Computed values

We ran PBEsol on V3Mg2O8 (C2/m) and found that its formation enthalpy is -2.57 eV per atom.
We ran r²SCAN on WLi4O5 (I4) and found that its mean atomic volume is 8.8 Å³ per atom.